First-principles data

[LDA] HfTi2Al2, film, in (100) orientation,, about 7 Å thick (on the ordered crystal's own axes), with Mg for the outermost Al (remark: doubtful): work function = 3.89 eV
[HSE06] Ag2AlGaTe4 (P21, No. 4): mean distance from Ga to its 4 nearest neighbours = 2.645 Å, mean distance from Al to its 4 nearest neighbours = 2.636 Å